Simulation summary

1. tetragonal SiS₂ [I4/mcm, #140], cell parameters taken from SiSe₂: PBEsol+D3(BJ)+SOC harmonic mean of the directional hole effective masses 2.332 mₑ
2. C5H8NO3PTe [P21/c]: HSE06+D3 (remark: doubtful) harmonic mean of the directional hole effective masses 5.034 mₑ
3. orthorhombic AuYOS [Cmme, #67], +2% (001) biaxial strain, out-of-plane dimension fixed: DFT-PBEsol (remark: doubtful) harmonic mean of the directional hole effective masses 0.345 mₑ
4. monoclinic Cs₄Se₂TeS₃ [Cc, #9], P1 ordered phase, 62% dissimilar pairs: AM05 harmonic mean of the directional hole effective masses 3.118 mₑ
5. tetragonal Al₂AuCuS₄ [I-4, #82], at a pressure of 2 GPa: DFT-PBEsol harmonic mean of the directional hole effective masses 0.734 mₑ
6. rhombohedral NbLiCl₆ [R-3, #148]: vdW-DF-cx harmonic mean of the directional hole effective masses 1.294 mₑ, arithmetic mean of the Voigt and Reuss shear moduli 14.48 GPa, isotropic Young's modulus in the Voigt–Reuss–Hill (VRH) scheme 35.38 GPa, elastic constant C11 38.79 GPa, elastic constant C12 10.11 GPa
7. monoclinic Ag₃P₁₁ [Cm, #8], at a pressure of 1.5 GPa: revTPSS harmonic mean of the directional hole effective masses 0.325 mₑ
8. SnWO5 [C2], +1% uniaxial strain along [010]: DFT-r2SCAN harmonic mean of the directional hole effective masses 3.122 mₑ, E(ε) − E(0) 0.455 meV atom⁻¹, uniaxial stress (tension positive) 1.474 GPa